1. defect wurtzite C₂HN₃: r2SCAN shifted to the HSE06 gap refractive index at long wavelengths 2.07, electronic permittivity 4.27, refractive index at 589 nm 2.09, birefringence at long wavelengths 0.057, birefringence at 589 nm 0.059, Abbe number 70
2. Rb2LiGdBr6 [Fm-3m]: r2SCAN+rVV10 shifted to the HSE06 gap refractive index at long wavelengths 1.73, electronic permittivity 3.01, refractive index at 589 nm 1.76, Abbe number 39, onset of direct absorption at 1 per μm 5.16 eV, calculated onset above band gap 0.08 eV
3. UHoBa₂O₆ [I4/m, No. 87]: r2SCAN+U shifted to the HSE06 gap refractive index at long wavelengths 1.98, electronic permittivity 3.93, refractive index at 589 nm 2.02, birefringence at long wavelengths 0.022, birefringence at 589 nm 0.024, Abbe number 38
4. Co₇Ba₆F₂₆ [Cm, No. 8]: r2SCAN+U shifted to the HSE06 gap refractive index at long wavelengths 1.56, electronic permittivity 2.44, refractive index at 589 nm 1.57, birefringence at long wavelengths 0.005, birefringence at 589 nm 0.005, Abbe number 77
5. RhInI₆ [C2, No. 5]: r2SCAN+rVV10 shifted to the HSE06 gap refractive index at long wavelengths 2.52, electronic permittivity 6.37, refractive index at 589 nm 2.91, birefringence at long wavelengths 0.088, birefringence at 589 nm 0.133, onset of direct absorption at 1 per μm 2.40 eV
6. Rb2KLaCl6 [P21/c]: r2SCAN+rVV10 shifted to the HSE06 gap refractive index at long wavelengths 1.59, electronic permittivity 2.52, refractive index at 589 nm 1.61, birefringence at long wavelengths 0.004, birefringence at 589 nm 0.005, Abbe number 50
7. K₂Se [Pnma, No. 62]: r2SCAN+rVV10 shifted to the HSE06 gap refractive index at long wavelengths 1.90, electronic permittivity 3.60, refractive index at 589 nm 1.99, birefringence at long wavelengths 0.017, birefringence at 589 nm 0.021, Abbe number 11
8. Ag₂SiS₃ [P2₁/c, No. 14]: r2SCAN shifted to the HSE06 gap refractive index at long wavelengths 2.38, electronic permittivity 5.68, refractive index at 589 nm 2.51, birefringence at long wavelengths 0.053, birefringence at 589 nm 0.060, onset of direct absorption at 1 per μm 2.90 eV
9. TlBe2NpCl8 [R-3]: r2SCAN+rVV10 shifted to the HSE06 gap refractive index at long wavelengths 1.79, electronic permittivity 3.21, refractive index at 589 nm 1.82, birefringence at long wavelengths 0.018, birefringence at 589 nm 0.021, Abbe number 42
10. CsBiMgBr6 [P312]: r2SCAN shifted to the HSE06 gap+SOC refractive index at long wavelengths 1.92, electronic permittivity 3.68, refractive index at 589 nm 2.03, birefringence at long wavelengths 0.050, birefringence at 589 nm 0.069, Abbe number 9.7
11. TiCuY₂S₅ [Cmc2₁, No. 36]: r2SCAN shifted to the HSE06 gap refractive index at long wavelengths 2.94, electronic permittivity 8.66, refractive index at 589 nm 3.46, birefringence at long wavelengths 0.044, birefringence at 589 nm 0.162, onset of direct absorption at 1 per μm 1.78 eV
12. PuK₃Sb₂Te₆ [C2/m, No. 12]: r2SCAN+rVV10 shifted to the HSE06 gap refractive index at long wavelengths 2.92, electronic permittivity 8.54, refractive index at 589 nm 3.41, birefringence at long wavelengths 0.362, birefringence at 589 nm 0.702, onset of direct absorption at 1 per μm 2.06 eV